DFT results

crystal  space group  case  functional  result
Ti2CrIr2CuGa2  P-4m2  -  SevenNet-l3i5 (machine-learned potential)  lowest optical phonon at the zone centre (negative if imaginary) 55.80 cm⁻¹
Nb<sub>3</sub>MoRu<sub>2</sub>  P4/mmm  -1.5% uniaxial strain parallel to [001]  r2SCAN  energy relative to the unstrained cell 3.772 meV/atom; uniaxial stress, positive in tension -4.682 GPa